DFT results

With DFT (PBEsol), we obtain for Rh₃Al (I4/mmm, #139) (on the lattice of Ag3Al) an in-plane ρλ product of 15.70 10⁻¹⁶ Ω m² and a bulk resistivity × MFP, c direction of 19.21 10⁻¹⁶ Ω m².